DFT results

| formula | symmetry | case | functional | remark | formation energy E_f [eV] |
|---|---|---|---|---|---|
| SnGe5SSe5 | Pm | S_Ge⁰ (site 3 of 5), 24-atom cell, from the pure elements | hybrid DFT (HSE06) | doubtful: it includes the strain energy of another functional's geometry | 1.74 |
| ordered Ba0.5Ca0.5RuO4 | R-3 | H_i⁰, 36-atom cell, from the pure elements | r²SCAN+D3(BJ)-ATM | doubtful: it includes the strain energy of another functional's geometry | -0.56 |
| K3Ag3Sb2 | R-3m | V_Ag⁰, 32-atom cell, from the pure elements | r²SCAN+rVV10 | - | 1.06 |
| Ag12Zn3Ga | P4/mmm | V_Ag⁰ (site 5 of 5), 32-atom cell, from the pure elements | PET-OMat-S (machine-learned potential) | - | 0.51 |